Computed values

Formula, Case, Theory, Remark, Result
methylated a-SiO2 (SiOCH model) with 2.8 Si-CH3 and 1.4 OH per nm², "reaction O-H* + Ru(EtCp)2 → O-Ru(EtCp)* + EtCpH (Ru(EtCp)2 = bis(ethylcyclopentadienyl)ruthenium) at a full inhibitor layer of (dimethylamino)dimethyl(3,3,3-trifluoropropyl)silane (bound by SiMe2(C2H4CF3)(NMe2) + H* → SiC5H10F3* + C2H7N; 0.7 per nm²), at a gas pressure of 10 Pa, in a 1.45 nm² simulation cell", transition-state theory on rev-vdW-DF2//r2SCAN+rVV10, not checked against measurements; an unconfirmed saddle; includes a rearrangement of the surface; one patch of a glass that a learned potential made; the slab may have a lower form; with estimated vibrations, "log10 of the net rate per site in s⁻¹ at 150 °C, ignoring competing reactions -24.8; log10 of the net rate per site in s⁻¹ at 250 °C, ignoring competing reactions -19.5; log10 of the net rate per site in s⁻¹ at 350 °C, ignoring competing reactions -16.2"
bare copper(111), "reaction [C5H7O2]* + Ta(NMe2)5 → NMe2* + [C5H7O2]Ta(NMe2)4* (Ta(NMe2)5 = pentakis(dimethylamido)tantalum) at a full inhibitor layer of acetylacetone (enol) (bound by Hacac → C5H7O2* + ½ H2; 2.7 per nm²), less one molecule per cell,, at a gas pressure of 10 Pa, in a 1.48 nm² simulation cell", transition-state theory on optB88-vdW//r2SCAN+rVV10, "not checked against measurements; a product has no bond to the surface, and might desorb; from a constrained structure, not a true saddle; with estimated vibrations", "log10 of the net rate per site in s⁻¹ at 150 °C, ignoring competing reactions 3.4; log10 of the net rate per site in s⁻¹ at 250 °C, ignoring competing reactions 2.5; log10 of the net rate per site in s⁻¹ at 350 °C, ignoring competing reactions 1.7"
bare ruthenium(0001), "reaction CCTBA → Co2(CO)5(C6H10)* + CO* (CCTBA = dicobalt hexacarbonyl tert-butylacetylene), at a gas pressure of 10 Pa, in a 1.01 nm² simulation cell", transition-state theory on r2SCAN+rVV10, "this method missed its lab check on sticking probabilities; a lower path may exist; other bonds change too; the adsorbed molecule has a nearly broken bond; the product can fall back, so it assumes a further step that takes 1 s; with estimated vibrations", "log10 of the net rate per site in s⁻¹ at 150 °C, ignoring competing reactions 4.1; log10 of the net rate per site in s⁻¹ at 250 °C, ignoring competing reactions 3.8; log10 of the net rate per site in s⁻¹ at 350 °C, ignoring competing reactions 3.4; log10 of the net rate per site in s⁻¹ at 450 °C, ignoring competing reactions 3.1"
amorphous Si3N4 surface with 4.3 NH2 nm⁻² and 4.3 NH nm⁻², "reaction [C5H7O2]* + Hf(OtBu)4 → OtBu* + [C5H7O2]Hf(OtBu)3 (Hf(OtBu)4 = tetrakis(tert-butoxo)hafnium) at a full inhibitor layer of acetylacetone (enol) (bound by Hacac + NH2* → C5H7O2* + NH3; 3.4 per nm²), less one molecule per cell,, at a gas pressure of 10 Pa, in a 1.16 nm² simulation cell", transition-state theory on rev-vdW-DF2//r2SCAN+rVV10, "not checked against measurements; crowded by its periodic images; from a constrained structure, not a true saddle; its edge-sharing tetrahedra may be unusually reactive; one patch of a glass that a learned potential made; the final products' energy is unknown; the slab has a lower form; with estimated vibrations", "log10 of the net rate per site in s⁻¹ at 150 °C, ignoring competing reactions -52.3; log10 of the net rate per site in s⁻¹ at 250 °C, ignoring competing reactions -43.6; log10 of the net rate per site in s⁻¹ at 350 °C, ignoring competing reactions -37.7"
a-Al2O3 (7.2 OH/nm²), "reaction O-H* + HfCl4 → O-HfCl3* + HCl at a full inhibitor layer of (dimethylamino)trimethylsilane (bound by SiMe3(NMe2) + H* → SiC3H9* + C2H7N; 2.7 per nm²), at a gas pressure of 10 Pa, in a 1.11 nm² simulation cell", transition-state theory on rev-vdW-DF2//r2SCAN+rVV10, not checked against measurements; one patch of a glass that a learned potential made; the slab has a lower form; with estimated vibrations, "log10 of the net rate per site in s⁻¹ at 150 °C, ignoring competing reactions -3.3; log10 of the net rate per site in s⁻¹ at 250 °C, ignoring competing reactions -3.0; log10 of the net rate per site in s⁻¹ at 350 °C, ignoring competing reactions -2.8"
bare tungsten(110), "reaction [C4H7O]* + Mo(NtBu)2(NMe2)2 → NMe2* + [C4H7O]Mo(NtBu)2(NMe2)* (Mo(NtBu)2(NMe2)2 = bis(tert-butylimido)bis(dimethylamido)molybdenum) at a full inhibitor layer of butanal (bound by butanal → C4H7O* + ½ H2; 4.0 per nm²), at a gas pressure of 10 Pa, in a 1.48 nm² simulation cell", transition-state theory on optB88-vdW//r2SCAN+rVV10, "not checked against measurements; a higher saddle may lie on the way; the product can fall back, so it assumes a further step that takes 1 s; the top may be a constrained point on the way into the layer; with estimated vibrations", "log10 of the net rate per site in s⁻¹ at 150 °C, ignoring competing reactions -41.9; log10 of the net rate per site in s⁻¹ at 250 °C, ignoring competing reactions -35.2; log10 of the net rate per site in s⁻¹ at 350 °C, ignoring competing reactions -31.1"
clean TiN(100) surface, "reaction [C4H9O3P]H* + MoF6 → [C4H9O3P]MoF5* + HF at a full inhibitor layer of butylphosphonic acid (bound by BuPO3H2 → PC4H10O3* + ½ H2; 5.6 per nm²), less one molecule per cell,, at a gas pressure of 10 Pa, in a 1.78 nm² simulation cell", transition-state theory on optB88-vdW//r2SCAN+rVV10, "not checked against measurements; from a constrained structure, not a true saddle; other bonds change too; the adsorbed precursor is ionized, so this holds only at about one per cell; the top may be a constrained point on the way into the layer; with estimated vibrations", "log10 of the net rate per site in s⁻¹ at 250 °C, ignoring competing reactions 4.2; log10 of the net rate per site in s⁻¹ at 400 °C, ignoring competing reactions 4.1; log10 of the net rate per site in s⁻¹ at 550 °C, ignoring competing reactions 4.1"
a-HfO2 (6.7 OH/nm²), "reaction OH* + HCOOH → O2CH* + H2O, at a gas pressure of 10 Pa, in a 1.19 nm² simulation cell", transition-state theory on ωB97M-V//r2SCAN+rVV10, r2SCAN+rVV10 missed its lab check on sticking probabilities; an upper limit; no saddle was found; one patch of a glass that a learned potential made, "log10 of the net rate per site in s⁻¹ at 150 °C, ignoring competing reactions 4.6; log10 of the net rate per site in s⁻¹ at 250 °C, ignoring competing reactions 4.5; log10 of the net rate per site in s⁻¹ at 350 °C, ignoring competing reactions 4.5; log10 of the net rate per site in s⁻¹ at 450 °C, ignoring competing reactions 4.5"